Simulation summary

Crystal & Space group & Theory & Result \\
\hline
Tm3Sb & P42/n & r2SCAN+rVV10 & M$_{tot}$ (excl. 4f) 0.69 μB per formula unit; magnetization μ₀M without 4f moments 0.072 T; percent spin polarization at the Fermi level excluding 4f moments -3 \\
DyMn6Ge6 & P6/mmm & r²SCAN & M$_{tot}$ (excl. 4f) 0.00 μB per formula unit \\
TbNi₉In₂ & P4/mbm & r²SCAN & M$_{tot}$ (excl. 4f) 0.00 μB per formula unit \\
NdCo₁₂B₆ & R-3m & r²SCAN & M$_{tot}$ (excl. 4f) 9.6 μB per formula unit; magnetization μ₀M without 4f moments 0.60 T; percent spin polarization at the Fermi level excluding 4f moments -28 \\
SmCo₃B₂ & P6/mmm & r²SCAN & M$_{tot}$ (excl. 4f) 0.00 μB per formula unit \\
CrB-type NdGa & - & r²SCAN & M$_{tot}$ (excl. 4f) 0.28 μB per formula unit; magnetization μ₀M without 4f moments 0.063 T; percent spin polarization at the Fermi level excluding 4f moments 40 \\
Er$_2$Co$_2$Al & Immm & r²SCAN & M$_{tot}$ (excl. 4f) 0.00 μB per formula unit \\
Cs2Ho2PuS6 & C2/m & r2SCAN+rVV10 & M$_{tot}$ (excl. 4f) 0.00 μB per formula unit \\